Computed values

At the DFT-r2SCAN level, the 193Ir Mössbauer spectrum of TaIr2Pd (space group P4/mmm) shows an isomer shift against Ir metal (Ir) of 0.36 mm/s.
According to DFT-r2SCAN, the 193Ir Mössbauer spectrum of monoclinic LiAc2IrO6 (space group P2_1/c, no. 14) has an isomer shift against Ir metal (Ir) of 0.12 mm/s.
At the DFT-r2SCAN level, the 193Ir Mössbauer spectrum of Sc8IrGa3 (space group P63mc) shows an isomer shift against Ir metal (Ir) of 2.54 mm/s.
At the DFT-r2SCAN level, the 193Ir Mössbauer spectrum of hexagonal Y3Mg3Ir2Pt (space group P-62m, no. 189) shows an isomer shift against Ir metal (Ir) of 2.17 mm/s.
At the DFT-r2SCAN level, the 193Ir Mössbauer spectrum of hexagonal Zr2Ir3Al (space group P6_3/mmc, no. 194) shows an isomer shift against Ir metal (Ir) of 0.79 mm/s.
At the DFT-r2SCAN level, the 193Ir Mössbauer spectrum of monoclinic Ca4IrPd (space group C2/c, no. 15) shows an isomer shift against Ir metal (Ir) of 1.73 mm/s.
At the DFT-r2SCAN level, the 193Ir Mössbauer spectrum of trigonal ScTiIrO6 (space group P-31c, no. 163) shows an isomer shift against Ir metal (Ir) of -0.26 mm/s.
According to DFT-r2SCAN, the 193Ir Mössbauer spectrum of tetragonal YbRuIrSi2 (space group I-4m2, no. 119) has an isomer shift against Ir metal (Ir) of 0.15 mm/s.